Simulation summary

Crystal & System & Method & Remark & Result \\
\hline
2H-MoSe2 (P63/mmc) substitutionally doped with tantalum to 6.7×10²⁰ cm⁻³ (4.17% of the molybdenum sites) & bulk layered crystal, periodic array of neutral dopants, at the undoped r2SCAN+rVV10 lattice, no spin-orbit coupling & TASK on r2SCAN+rVV10 geometries & not checked against measurements & free-hole count per dopant 1 \\
amorphous Al2O3 with 7.2 OH/nm² & reaction C3H9Si* + H2 → C3H10Si + H* at a full inhibitor layer of hexamethyldisilazane (bound by SiMe3(NHSiMe3) + H* → SiC3H9* + SiC3H11N; 2.7 per nm²), 1.11 nm² cell, gas at 10 Pa & transition-state theory on HSE06-D3(BJ)//r2SCAN+rVV10 & r2SCAN+rVV10 missed its lab check on layers' densities and losses; one patch of a glass that a learned potential made; the slab has a lower form; with estimated vibrations & log10 of the net turnover frequency in s⁻¹ at 150 °C, neglecting competing reactions -23.8; log10 of the net turnover frequency in s⁻¹ at 250 °C, neglecting competing reactions -18.8; log10 of the net turnover frequency in s⁻¹ at 350 °C, neglecting competing reactions -15.4; log10 of the net turnover frequency in s⁻¹ at 450 °C, neglecting competing reactions -12.9 \\
Co(CH2CHCH2)(CO)* → Co(CO)* + CH2CHCH2* on Si-terminated CoSi2(111) & - & optB88-vdW//rev-vdW-DF2 & this method puts whole depositions too far uphill & ΔE_r (each adsorbed species calculated separately) -0.28 eV \\
[Mn(NH2OH)(H2O)5]^2+ + NH2OH <=> [Mn(NH2OH)2(H2O)4]^2+ + H2O (aqueous) & ligand, in any protonation state: hydroxylamine & ωB97M-V/C-PCM//B3LYP-D4 with no outer waters & the same calculation in ωB97M-V/SMD missed its lab check & base-10 logarithm of the binding constant K at 25 °C 1.0 \\